First-principles data

| Compound | Space group | System | Method | Remark | Result | expt. |
|---|---|---|---|---|---|---|
| zirconium cobalt germanide ZrCoGe | Pnma | - | LDA | doubtful: it includes the strain energy of another functional's geometry | formation energy per atom -0.74 eV per atom | - |
| intermetallic V₄MoCr₃ | Pmmm | neutral Cr vacancy (Vac_Cr) (14-fold site), 32-atom supercell, referenced to the pure elements | HSE06 | doubtful: it includes the strain energy of another functional's geometry | E_f 2.20 eV | - |
| V₃TeSe₅ | Cm | - | rev-vdW-DF2 | - | DOS within ~0.4 eV of EF 0.580 states/eV per atom; mixing energy relative to VTe₂ and VSe₂ in the C2/m structure -20.59 meV atom⁻¹ | - |
| manganese ruthenium arsenide MnRu₂As | Fm3̄m | (110) slab, thickness t = 6.3 Å | LDA | - | DOS within ~0.2 eV of EF 0.748 states/eV per atom; spin polarization ratio near the Fermi energy 22.35 %; maximum local spin moment 3.280 μB | - |
| intermetallic Mg₁₄NiSn | P6̄m2 | neutral Mg vacancy (V_Mg) (next to 10 Mg and 2 Sn), 32-site supercell | LDA | - | DOS within ~0.4 eV of EF 0.404 states/eV per atom | - |
| CrB-type VB | - | - | PBEsol | - | formation energy per atom -0.91 eV per atom | formation enthalpy = -138.49 kJ/mol (298 K) |
| magnesium titanium oxide MgTiO₃ | P1̄ | (100) slab, thickness t = 10.0 Å | PBEsol | - | E_vac − E_VBM 5.62 eV | - |
| H-phase Ti₂AlN | - | - | AM05 | - | DOS within ~0.4 eV of EF 0.449 states/eV per atom | - |
| NiCu4 | I4/mmm | - | r2SCAN | - | DOS within ~0.4 eV of EF 0.586 states/eV per atom | - |
| CdGeP₂ chalcopyrite | - | Ca substituting for Cd (Ca_Cd), on 1 of 8 sublattice sites | optPBE-vdW | - | energy of substitution -1.24 eV | - |
| zirconium nickel germanide ZrNi₃Ge₂ | P6₃/mmc | neutral Zr vacancy (V_Zr), 36-site supercell | HSE06 | - | DOS within ~0.4 eV of EF 0.449 states/eV per atom | - |
| intermetallic Hf₂PdCu₂ (100) | P4/mbm | thickness t = 6.8 Å | OFR2 | doubtful: it includes the strain energy of another functional's geometry | E_surf 2.03 J m-2 | - |
| Sr₂OTe | P4/nmm | I substituting for Te (I_Te), on 1 of 8 sublattice sites | EV93 | - | calculated max. energy gap near EF 2.239 eV; calculated E_LUMO − E_HOMO 0.000 eV | - |
| PdF3 | P321 | (10-10) surface, 10.9 Å film | HSE06 | doubtful: it includes the strain energy of another functional's geometry | E_surf 0.13 J m-2 | - |
| potassium rhodium fluoride KRhF₆ | R3̄m | (112̄0) slab, thickness t = 7.5 Å | PBEsol | - | vacuum work function 7.86 eV | - |
| lanthanum ruthenium platinum arsenide La₂RuPt₃As₄ | P4̄m2 | neutral Pt vacancy (V_Pt) (5-fold site), 30-atom supercell, referenced to the pure elements | SCAN+rVV10 | doubtful: it includes the strain energy of another functional's geometry | E_f 2.17 eV | - |